First-principles data

GGA-PBEsol gives the (100) surface of LaSi2NbO8 [I-4m2] (10.3 Å film) a surface formation energy of 0.44 J/m2.
r²SCAN predicts that the (11-20) face of trigonal AgInSn [P3m1] (8.7 Å slab) has a surface formation energy of 0.43 J/m2.